compound, space group, method, result
monoclinic CuAuSeS3, P21/m, r2SCAN shifted to the HSE06 gap, "index of refraction at 45° to the a-axis for a wavelength of 589 nm 3.72; refractive index (589 nm, 38° from c) 4.82; refractive index nb at 589 nm 5.14"
orthorhombic C9H11ClCu2O10, Cmcm, r2SCAN+rVV10, absolute value of the nuclear quadrupole coupling constant of chlorine 5.43 MHz; highest Cl NQR frequency 2.72 MHz